compound; space group; system; theory; result
bismuth orthoborate; Pna21; -; HSE06; calculated band gap 4.88 eV
Si: silicon with 1 C, 1 N and 2 H added, and 1 Si removed, in charge state −1, structure 1213b7; -; -; our DFT code (PBEsol); energy difference ΔE with respect to the starting configuration -0.14 eV
KTbF4; I41/amd; -; r2SCAN; "density 5.04 g/cm^3; energy above the lowest-energy combination of other phases 48 meV atom⁻¹"
ScRh3B2; P6/mmm; (11-20) surface; r2SCAN; work function Φ 4.07 eV
TlCdAsS3; C2/m; -; HSE06; calculated band gap 2.04 eV
NaCl-type ThGe; -; -; r2SCAN; magnetic moment per atom 0.00 Bohr magnetons per atom
ScZr; P4/mmm; -; r2SCAN; "density 4.76 g/cm^3; energy above the lowest-energy combination of other phases 71 meV atom⁻¹; cohesive energy per atom 4.80 eV atom⁻¹; electronic density of states at the Fermi level N(E_F) 0.89 per eV per atom"
RhPdGe2; P21/c; -; r2SCAN; average volume per atom 15.6 Å3/atom
CsNaBe2P2; P-3m1; face: (0 0 1); BEEF-vdW, with faces that a learned potential relaxed and DFT didn't; formation energy of a 5 nm nanoparticle from MLIP-relaxed slabs (no DFT relaxation) -0.310 eV atom⁻¹
CHCl2I; -; -; Quantum ESPRESSO (B86bPBE-XDM); "E_lat 50.0 kJ/mol; volume per mole 71.3 cm³/mol; density 2.96 g/cm^3"
NiPdO4; P2/c; -; HSE06 with spin-orbit coupling; calculated band gap 2.51 eV
NdCuO2; P63/mmc; -; a learned potential, on slabs that it relaxed and DFT didn't; "area-weighted surface energy of the Wulff shape (MLIP-relaxed slabs, no DFT relaxation) 0.94 J/m²; Wulff area fraction of the main facet family from slabs relaxed with a machine-learning potential but not with DFT 77 %; equilibrium crystal shape (ECS) flatness (slabs relaxed by ML potential, not DFT) 1; elongation of the Wulff polyhedron based on surface slabs relaxed by a machine-learned force field instead of DFT 1.82; ECS sphericity from MLFF-relaxed slabs without DFT relaxation 0.82"
doped diamond (C) sample (dopant B, dopant density 10^19.3/cm³, growth temp. 1500 °C); -; -; our DFT code (r2SCAN); "log10 p (cm^-3) 18.20; log10 of the solubility limit in cm⁻³ 20.04; supersaturation of the dopant -0.557 eV"
InSb (Tl knock-on, strain +1%); -; -; VASP (LDA); "displacement energy E_d 5.96 eV; threshold electron beam energy for displacement damage 399 keV; energy barrier for return 0.560 eV; defect-pair relaxation volume -18.6 Å³"
Cs2CuAuS2; C2/m; -; HSE06; calculated smallest direct band-gap energy E_g,dir 2.93 eV
K5LiSc6Cl12F12; P21; (001) slab, another cut of the same face; r2SCAN; surface energy 0.29 J/m²
CsLa2H2S2; P-3m1; (01-15) surface; r2SCAN; surface energy 0.39 J/m²
LiCaH3; P4/mbm; -; HSE06; calculated band gap 2.23 eV
Ti5SbTe2; I4/mcm; (101) slab; r2SCAN; work function Φ 3.84 eV
LaAuSn; P63mc; -; r2SCAN; average volume per atom 26.4 Å3/atom
three-coordinated fluorine in 4-nm-thick HfO2 on top of 1.22-nm-thick SiO2 with a dipole potential step of +0.2 V; -; -; VASP (PBEsol, Makov-Payne); "E_B 0.000 eV; log₁₀ of the V_th drift in mV -0.0598; log10 of the gate leakage J_leak in A cm⁻² -4.36; log10 of the RTN magnitude in µV 2.47"
AlN with a GaN content of 35% and magnesium doping of 10^15 cm⁻³, for a growth temperature of 1400 °C and an anion share of 1; -; -; VASP (PBEsol); acceptor energy level 0.240 eV
Th2Mo; I4/mcm; (110) slab; r2SCAN+rVV10; surface energy 1.36 J/m²
Cs2Li7Pt14; P-6; -; r2SCAN; formation energy from the elements -0.50 eV atom⁻¹